Simulation summary

According to r2SCAN meta-GGA, Cr3GeTe3 (P63/m) has a cell volume per atom of 24.9 Å3/atom.
According to r2SCAN meta-GGA, the (10-11) surface of ZrGeSiO6 (P312) has a γ_surf of 1.36 J/m².
According to r2SCAN meta-GGA, NaSrNbVO6 (P21) has an incompressibility of 116 GPa.
According to r2SCAN+U+rVV10, Fe14O19(OH)4·H2O (C2) has a total magnetic moment per atom of 0.00 μ_B/atom.
At the DD-r2SCANH with spin-orbit coupling level, LuB3O6 (Pca21) shows a calculated band-gap energy of 9.25 eV.
At the r2SCAN meta-GGA level, Hf2TiNbGa2 (P-4m2) shows a cell volume per atom of 18.2 Å3/atom.
At the PET-MAD, harmonic, on a structure that the potential relaxed and DFT didn't level, SrYGaTe4 (Pnma) shows a lowest zone-center optical phonon frequency (MLIP, imaginary shown as negative) of 17 cm^-1, a maximum phonon frequency at Γ from a machine-learned interatomic potential (no NAC) of 209 cm^-1, a lowest phonon frequency at cell-doubling wavevectors from a machine-learning potential (negative if imaginary) of 12 cm^-1, a largest imaginary phonon frequency from a machine-learning potential (given as negative, 0 if none) of 0 cm^-1, a MLIP maximum phonon frequency of 220 cm^-1 and a first moment of the normalised phonon DOS from a machine-learned potential of 107 cm^-1.
According to r2SCAN+rVV10, CTeO5 (C2/m) has a calculated minimum direct energy gap of 1.36 eV.
According to r2SCAN+rVV10, In2SbTe5 (P-3m1) has a calculated density of 5.96 g/cc, a ΔE vs. competing phases of 40 meV atom⁻¹ and a cohesive energy (E_coh) of 2.84 eV/atom.
According to r2SCAN meta-GGA, Sr2Zn2SiN4 (Pnma) has a total magnetic moment per atom of 0.00 μ_B/atom.
According to r2SCAN meta-GGA, Ag4PaSb3O12 (R3m) has a cell volume per atom of 14.6 Å3/atom.
According to r2SCAN+U, CoPtGa2O6 (I212121) has a total magnetic moment per atom of 0.00 μ_B/atom.
At the r2SCAN+rVV10 level, Ti5Te6 (C2/m) shows a cell volume per atom of 24.2 Å3/atom.
According to r2SCAN meta-GGA, Zr3OsB4 (Pmmm) has a calculated band-gap energy of 0.00 eV.
According to r2SCAN meta-GGA, CoPdGa (Pnma) has a cell volume per atom of 13.5 Å3/atom.
According to r2SCAN+U, LiVSiO4 (P4122) has a largest local moment of 1.49 μ_B, a magnetization of 0.00 T and a ferromagnetic stabilization energy relative to the lowest competing magnetic order of -83 meV per magnetic atom.
At the r2SCAN+rVV10 level, Al5BiP4 (Pca21) shows a cell volume per atom of 22.0 Å3/atom.
According to a learned potential (on structures that it relaxed and DFT didn't), Ca2AlVO6 (Cc) (ion: H, by: interstitial, directions: 3) has a 3D migration barrier of interstitial H (machine-learning potential) of 0.50 eV.
According to r2SCAN meta-GGA, Th2NiP2 (P63/mmc) has a ΔH_f of -1.49 eV/atom.
At the r2SCAN+rVV10 level, MgTe (P63/mmc) shows a calculated density of 4.01 g/cc, a ΔE vs. competing phases of 85 meV atom⁻¹ and a cohesive energy (E_coh) of 3.10 eV/atom. As measured, MgTe (phase not stated) has a cohesive energy of 571 kJ/mol (heats of formation). As measured, MgTe (wurtzite, P63mc) has a density of 3.85 g/cm³.
At the r2SCAN+U level, Co2As2O7 (P3) (remark: the crystal is unstable) shows an O2 release energy of -0.85 eV per molecule.
At the r2SCAN meta-GGA level, Ag2AlBO4 (P-1) shows a calculated density of 5.74 g/cc, a ΔE vs. competing phases of 78 meV atom⁻¹ and a cohesive energy (E_coh) of 5.22 eV/atom.
According to r2SCAN meta-GGA, Cu3Zn3In (R-3m) has a ΔH_f of 0.01 eV/atom.
According to r2SCAN meta-GGA, the (011) surface of MnGa (Pmma) has a γ_surf of 1.16 J/m².